DFT results

formula; space group; system; functional; remark; result; observed
Mg2AuSn; #123; -; MS-B86bl; doubtful; N(E) within ~0.2 eV of EF 0.305 states/eV per atom; -
UAuSn; P63/mmc; (11-20) surface, 5.0 Å film; DFT-r2SCAN; -; "N(E) within ~0.2 eV of EF 0.819 states/eV per atom; spin polarization P close to the Fermi level 37.72 %; highest spin moment of any atom 2.689 μB"; -
Sc5MnCu4; P4/mmm; -; r²SCAN+rVV10; -; "N(E) within ~0.2 eV of EF 0.805 states/eV per atom; spin polarization P close to the Fermi level -17.94 %; highest spin moment of any atom 3.716 μB"; -
(010) Ti4Ni2P3 surface; #38; t_film = 5.4 Å; DFT-r2SCAN; -; N(E) within ~0.2 eV of EF 1.168 states/eV per atom; -
L12 FePd3; Pm-3m; (311) surface, 4.6 Å film; DFT-HSE06; doubtful: the cells may be in different spin or electronic states, so their differences needn't come from the stated change; "N(E) within ~0.2 eV of EF 0.257 states/eV per atom; spin polarization P close to the Fermi level -16.41 %; highest spin moment of any atom 3.852 μB"; -
Ti2RuSi2; -; thin film exposing the (100) face, roughly 9 angstroms thick, using the ordered phase's crystallographic axes, outermost titanium atoms replaced by tantalum; MS1; -; N(E) within ~0.2 eV of EF 0.444 states/eV per atom; -
In3Ga2Sn2; C2/m; (100) surface, 10.2 Å film; DFT-r2SCAN; -; N(E) within ~0.2 eV of EF 0.462 states/eV per atom; -
Au3Ag; #139; -; DFT-PBEsol; -; "N(E) within ~0.2 eV of EF 0.273 states/eV per atom; avg. Fermi velocity vF 12.22 10⁵ m/s"; -
(110) BaCa2Mg surface; #99; t_film = 11.6 Å; DFT-r2SCAN; doubtful; N(E) within ~0.2 eV of EF 1.281 states/eV per atom; -
(0001) Pt2Cu surface; #194; t_film = 19.7 Å; DFT-r2SCAN; doubtful; N(E) within ~0.2 eV of EF 0.903 states/eV per atom; -
ZrTaC2; -; thin film exposing the (010) face, thickness ~9 Å, W replacing the outermost Ta atoms; DFT (LDA); -; N(E) within ~0.2 eV of EF 0.298 states/eV per atom; -
RhGa4; P-421c; (001) surface, 13.0 Å film; optB88-vdW; -; N(E) within ~0.2 eV of EF 0.305 states/eV per atom; -
Fe5CoNi4; -; thin film exposing the (110) face, thickness ≈ 8 Å, indexed as {310} in the underlying tetragonal cell; DFT-r2SCAN; -; "N(E) within ~0.2 eV of EF 0.764 states/eV per atom; spin polarization P close to the Fermi level -59.00 %; highest spin moment of any atom 3.251 μB"; -
Y2ZnIn; -; thin film exposing the (110) face, thickness ~8 Å, Cd replacing the outermost In atoms; vdW-DF3-opt2; doubtful; N(E) within ~0.2 eV of EF 1.001 states/eV per atom; -
CsCl-type LaTl; Pm-3m; (110) surface, 11.1 Å film; r²SCAN+SOC; -; N(E) within ~0.2 eV of EF 0.961 states/eV per atom; -
(100) V5Ir surface; #65; t_film = 8.5 Å; HSEsol; -; N(E) within ~0.2 eV of EF 0.673 states/eV per atom; -
(10-10) Cu3Sn2Bi surface; #194; t_film = 10.9 Å; DFT-HSE06; doubtful; N(E) within ~0.2 eV of EF 0.303 states/eV per atom; -
(10-10) Ti2GaN surface; #194; t_film = 5.2 Å; DFT-PBEsol; -; N(E) within ~0.2 eV of EF 0.738 states/eV per atom; -
PtCu2; -; thin film exposing the (001) face, thickness ~11 Å, Ni replacing the outermost Cu atoms; DFT-HSE06; -; "N(E) within ~0.2 eV of EF 0.271 states/eV per atom; spin polarization P close to the Fermi level -19.08 %; highest spin moment of any atom 1.047 μB"; -
HoPd2Si2; #139; -; DFT-r2SCAN; -; "N(E) within ~0.2 eV of EF 0.696 states/eV per atom; spin polarization P close to the Fermi level -34.35 %; highest spin moment of any atom 3.921 μB"; ordered moment = 7.7 μB (for Ho)
Fe7Ir; I4/mmm; (100) surface, 8.0 Å film; r²SCAN+rVV10; -; "N(E) within ~0.2 eV of EF 0.727 states/eV per atom; highest spin moment of any atom 3.104 μB"; -
V4CrCo; #123; -; DFT-PBEsol; -; "N(E) within ~0.2 eV of EF 0.904 states/eV per atom; polycrystalline shear modulus in the Voigt-Reuss-Hill approximation 68.79 GPa; Young's modulus (Voigt–Reuss–Hill average) 187.6 GPa; stiffness matrix element C11 349.5 GPa; stiffness matrix element C12 191.1 GPa; stiffness matrix element C13 155.5 GPa"; -
TiMoC; #109; -; r²SCAN+SOC; -; N(E) within ~0.2 eV of EF 0.648 states/eV per atom; -
(110) Hf2TaRu surface; #123; t_film = 4.5 Å; MS1; -; N(E) within ~0.2 eV of EF 0.967 states/eV per atom; -